Simulation summary

With HSEsol, we obtain for a manganese-for-tungsten substitution in TaWMo3N5 (P3m1, no. 156) (1 in 4) (remark: doubtful) a total spin magnetic moment of the cell of 3.422 Bohr magnetons.

Calculations on a (100)-oriented Zn5S4Te surface (I-4, no. 82) (4.3 Å film) with HSE06 yield a computed band gap of 2.75 eV.

With PET-OMat-S (machine-learned potential), we obtain for Mo4Co3 (P6/mmm, no. 191) a bulk modulus B of 241 GPa.

With r2SCAN, we obtain for a (110)-oriented Rh3NiGa2 surface (P4/mmm, no. 123) (4.2 Å film) a vacuum work function of 4.80 eV.

With BLYP, we obtain for an aluminum-for-indium substitution in ZrIr2In (I4/mmm, no. 139) (1 in 8) (remark: doubtful: it includes the strain energy of another functional's geometry) an energy of substitution of -1.71 eV.

With vdW-DF, we obtain for a lutetium-for-titanium substitution in tetragonal SrTiO3 (1 in 8) (remark: doubtful) a total spin magnetic moment of the cell of 0.467 Bohr magnetons and a max. atomic spin moment ms of 0.028 Bohr magnetons.

Calculations on palmierite-type Ba3Nb2O8 (R-3m, no. 166) with DD-r2SCANH+SOC yield a computed largest gap near EF of 7.526 eV and a computed occupied-unoccupied gap of 7.526 eV.

With PBEsol, we obtain for the (0001) surface of CaMg3Cu3 (P63/m) (4.2 Å film) a surface formation energy of 0.92 J/m^2.

Calculations on a (100)-oriented HfTa2Al2 surface (P4/mbm, no. 127) (10.7 Å film) with PBEsol yield a surface formation energy of 2.73 J/m^2.

With PBEsol, we obtain for BeTlBr3 (C2/m, no. 12) a formation energy of -1.07 eV per atom.

Calculations on TiV5W2 (I4/mmm, no. 139) with PBEsol yield a D(E) averaged from about 0.4 eV below to about 0.4 eV above EF of 1.380 states/eV per atom.

With PET-MAD-S 1.6 (machine-learned potential), we obtain for a niobium-for-scandium substitution in ScCuIn (P63/mmc, no. 194) (1 in 12) an energy of substitution of 1.40 eV.

With vdW-DF, we obtain for a (001)-oriented Mg4YPt2 surface (P42/mnm, no. 136) (6.7 Å film) a vacuum work function of 3.22 eV.

With HISS, we obtain for an aluminum-for-zinc substitution (12-fold site) in Hf3Zn3N (Fd-3m, no. 227) (1 in 12) a D(E) averaged from about 0.4 eV below to about 0.4 eV above EF of 0.454 states/eV per atom.

With PBEsol+SOC, we obtain for Re substituting for As (6-fold site) in As2Se3 (C2/m) (1 in 12) (remark: doubtful: the moment doesn't fit the electron count, so bands are partly filled on this k-mesh) a total spin magnetic moment of the cell of 1.486 Bohr magnetons, a max. atomic spin moment ms of 0.870 Bohr magnetons and a highest atom-resolved orbital moment mL in absolute value of 0.109 Bohr magnetons.

Calculations on a neutral vacant indium site (site 1 of 4) in In2AlP2As (P3m1, no. 156) (48-atom cell) with HSE06 (remark: doubtful: the run may have ended in a false, metastable or unconverged electronic or spin state) yield a computed largest gap near EF of 0.885 eV and a computed occupied-unoccupied gap of 0.000 eV.

With r2SCAN+rVV10, we obtain for a vanadium-for-tantalum substitution in TaO2 (I41/a, no. 88) (1 in 8) (remark: doubtful: it includes the strain energy of another functional's geometry) an energy of substitution of -0.47 eV.

Calculations on a (001)-oriented Ag3Te2 surface (P-421m, no. 113) (10.2 Å film) with HSE06 yield a D(E) averaged from about 0.2 eV below to about 0.2 eV above EF of 0.447 states/eV per atom.

Calculations on a neutral vacant aluminum site (14-fold site) in Pd4CuAl3 (P4/mmm, no. 123) (32-atom cell) with r2SCAN yield a D(E) averaged from about 0.4 eV below to about 0.4 eV above EF of 0.332 states/eV per atom.

Calculations on a thallium-for-aluminum substitution in Ag7Al (Fm-3m, no. 225) (1 in 4) with r2SCAN+SOC (remark: doubtful) yield a D(E) averaged from about 0.4 eV below to about 0.4 eV above EF of 0.235 states/eV per atom.

Calculations on Rh5Co8Ni3 (P3m1, no. 156) with PBEsol+DMFT yield a highest long-lived on-site d-electron moment in the paramagnetic (PM) phase of 0.986 Bohr magnetons and a largest instantaneous d-shell magnetic moment of 1.706 Bohr magnetons.

With HSE06, we obtain for a neutral vacant gallium site (site 1 of 3) in Ga3AlAs2Sb2 (P1, no. 1) (32-atom cell, from the pure elements) (remark: doubtful: it includes the strain energy of another functional's geometry) an E_f of 3.53 eV.

Calculations on the (100) surface of YPtZnAl2 (I4mm) (12.2 Å film) with HSE06 yield a vacuum work function of 4.24 eV.

With HSE06, we obtain for a (10-10) film of Nb2CoAl3 (about 13 Å thick (on the ordered crystal's own axes), with Ru for the outermost Al) a D(E) averaged from about 0.2 eV below to about 0.2 eV above EF of 0.635 states/eV per atom.